First-principles data

Compound	Functional	Remark	Minimum Al–S distance for defect charge -1 [Å]	net atomic charge of Al from Bader analysis, charge state -1 [e]	net spin magnetic moment (q = -2) [μB]	Minimum Al–S distance for defect charge -2 [Å]	net atomic charge of Al from Bader analysis, charge state -2 [e]
aluminum atom replacing tungsten next to a missing sulfur atom in a free-standing 2H-WS<sub>2</sub> monolayer	HSE	such sites, shapes and spins missed their lab check	2.29	2.36	1	2.29	2.36